## Sc₂BiSbTe₆, Br dopant on a Te site (site 1 of 6) in a sheet, 1 out of 12
LAK results
remark: doubtful
cell spin magnetic moment: 0.333 μB
max. atomic spin moment m_s: 0.078 μB

## elpasolite Cs₂NaSbCl₆, neutral vacancy on the Sb sublattice, 40-atom supercell
r2SCAN+D3(BJ)-ATM results
cell spin magnetic moment: 1 μB
max. atomic spin moment m_s: 0.199 μB

## Rb₂PdF₂Cl₂ (Pmm2), neutral vacancy on the Cl sublattice, 28-atom supercell
PBEsol results
cell spin magnetic moment: 1 μB
max. atomic spin moment m_s: 0.573 μB

## Sr₃Cd₂P₄ (C2/m), C dopant on a P site (8-fold site), 1 out of 16
PBEsol results
remark: doubtful: the moment doesn't fit the electron count, so bands are partly filled on this k-mesh
cell spin magnetic moment: 0.556 μB
max. atomic spin moment m_s: 0.130 μB

## Rb₃KAu₂Sb₂ (Pm), neutral vacancy on the Rb sublattice (site 3 of 3), 32-atom supercell
HSE06 results
cell spin magnetic moment: 1 μB
max. atomic spin moment m_s: 0.094 μB

## InAl₃P₄ (P-4m2), neutral vacancy on the In sublattice, 64-atom supercell
PBEsol results
cell spin magnetic moment: 0.998 μB
max. atomic spin moment m_s: 0.103 μB

## TiSi7C8 (Cm), P substituting for C (site 6 of 8), 1 in 16
PBEsol results
remark: doubtful: the moment doesn't fit the electron count, so bands are partly filled on this k-mesh
cell spin magnetic moment: 0.819 μB
max. atomic spin moment m_s: 0.236 μB

## Zn3InAlSe6 (R3), Cl substituting for Se (next to 1 In and 3 Zn), 1 in 18
LDA results
remark: doubtful: the moment doesn't fit the electron count, so bands are partly filled on this k-mesh
cell spin magnetic moment: 0.875 μB
max. atomic spin moment m_s: 0.327 μB

## GeS₂ (Fdd2), Ir dopant on a Ge site (site 1 of 2), doped with 8.33% iridium
HLE16 results
cell spin magnetic moment: 1.006 μB
max. atomic spin moment m_s: 0.417 μB

## SrH₄N₂ (Fddd), Sc dopant on a Sr site, 1 out of 4
DD-RSH-CAM results
remark: doubtful
cell spin magnetic moment: 0.500 μB
max. atomic spin moment m_s: 0.014 μB

## CdAl₂SnO₆ (R3), neutral Al-on-Sn antisite, 40-atom supercell
LDA results
remark: doubtful: the moment doesn't fit the electron count, so bands are partly filled on this k-mesh
cell spin magnetic moment: 0.725 μB
max. atomic spin moment m_s: 0.039 μB

## wolframite-type MgMoO4 (P2/c), Hf substituting for Mo, 1 in 4
r2SCAN+rVV10 results
cell spin magnetic moment: 2 μB
max. atomic spin moment m_s: 0.711 μB

## Ga₄Al₄NP₇ (P1), Cd dopant on a Ga site (site 1 of 4), 1 out of 8
PBEsol results
remark: doubtful: it relaxed to a cell whose proportions differ from the given one's by over 8%
cell spin magnetic moment: 0.554 μB
max. atomic spin moment m_s: 0.106 μB

## Rb₃MnH₅ (I4/mcm), neutral vacancy on the Mn sublattice, 36-atom supercell
PBEsol results
remark: not the ground state
cell spin magnetic moment: 13 μB
max. atomic spin moment m_s: 3.444 μB

## MgSb₂P₂O₁₀ (P1), C dopant on a P site (site 1 of 2), 1 out of 6
PBEsol results
remark: doubtful: it relaxed to a cell whose proportions differ from the given one's by over 8%
cell spin magnetic moment: 1 μB
max. atomic spin moment m_s: 0.153 μB

## HfSnS₃Se (P3m1), As dopant on a S site (site 4 of 6), 1 out of 18
r2SCAN+D3(BJ) results
remark: doubtful: the moment doesn't fit the electron count, so bands are partly filled on this k-mesh
cell spin magnetic moment: 0.824 μB
max. atomic spin moment m_s: 0.286 μB

## Sr₃Bi₂ (R-3c), neutral H at an interstitial site, 30-atom supercell
r2SCAN results
cell spin magnetic moment: 1 μB
max. atomic spin moment m_s: 0.316 μB

## tysonite LaF₃ (P-3c1), O dopant on a F site (next to 6 F and 3 La), 1 out of 54
PBEsol results
cell spin magnetic moment: 1 μB
max. atomic spin moment m_s: 0.867 μB

## TaNO (C2/m), Ir substituting for Ta (next to 3 N and 3 O), 1 in 12
LDA results
cell spin magnetic moment: 2 μB
max. atomic spin moment m_s: 0.813 μB

## YBiO₂I₂ (P4mm), neutral vacancy on the I sublattice (next to 1 Bi, 8 I, 4 O and 4 Y), 24-atom supercell
r2SCAN+D3(BJ) results
remark: doubtful: the moment doesn't fit the electron count, so bands are partly filled on this k-mesh
cell spin magnetic moment: 0.778 μB
max. atomic spin moment m_s: 0.021 μB

## rhombohedral La₂MnNiO₆, Mg dopant on a Ni site, 1 out of 4
PBEsol results
cell spin magnetic moment: 18 μB
max. atomic spin moment m_s: 2.647 μB

## In₃Ga₂AlN₆ (P2), C dopant on a N site (next to 2 Ga and 2 In), 1 out of 12
BEEF-vdW results
remark: doubtful: the moment doesn't fit the electron count, so bands are partly filled on this k-mesh
cell spin magnetic moment: 0.540 μB
max. atomic spin moment m_s: 0.153 μB

## MoVTe₄ (P-3m1), neutral vacancy on the Te sublattice (site 4 of 4), 36-atom supercell
rVV10 results
remark: doubtful: the moment doesn't fit the electron count, so bands are partly filled on this k-mesh
cell spin magnetic moment: 7.868 μB
max. atomic spin moment m_s: 1.022 μB

## RbKBrI (P4/mmm), neutral vacancy on the Rb sublattice, 32-atom supercell
AM05 results
remark: doubtful: the moment doesn't fit the electron count, so bands are partly filled on this k-mesh
cell spin magnetic moment: 0.700 μB
max. atomic spin moment m_s: 0.131 μB

## SrNi₆P₂ (P4/mmm), neutral vacancy on the Ni sublattice (14-fold site), 36-atom supercell
r2SCAN results
remark: doubtful
cell spin magnetic moment: 6.952 μB

## Zr₂Sn₃S₇Se₃ (P1), Nb dopant on a Zr site (next to 6 S), 1 out of 4
PBE0 results
cell spin magnetic moment: 1 μB
max. atomic spin moment m_s: 0.597 μB

## CaTi2O4-type MgAl₂O₄, Mn dopant on a Mg site, 1 out of 6
r2SCAN results
cell spin magnetic moment: 5 μB
max. atomic spin moment m_s: 4.308 μB

## rhombohedral BiFeO₃ (R3c), Rh dopant on a Bi site, 1 out of 8
PBEsol results
cell spin magnetic moment: 0.000 μB
max. atomic spin moment m_s: 3.514 μB

## β-UCdO₄, neutral vacancy on the U sublattice, 24-atom supercell
PBEsol+SOC results
remark: doubtful: the moment doesn't fit the electron count, so bands are partly filled on this k-mesh
cell spin magnetic moment: 2.258 μB
max. atomic spin moment m_s: 0.687 μB
highest atom-resolved orbital moment m_L in absolute value: 0.022 μB

## Cu₂InAlO₄ (C2/m), neutral vacancy on the Al sublattice, 32-atom supercell
PBEsol results
cell spin magnetic moment: 3 μB
max. atomic spin moment m_s: 0.257 μB

## Mg2PN3 (Cmc21), Ir substituting for Mg, 1 in 12
PBEsol results
cell spin magnetic moment: 1 μB
max. atomic spin moment m_s: 0.452 μB

## CuInCl₄ (I-4), neutral vacancy on the Cu sublattice, 30-atom supercell
r2SCAN results
cell spin magnetic moment: 1 μB
max. atomic spin moment m_s: 0.203 μB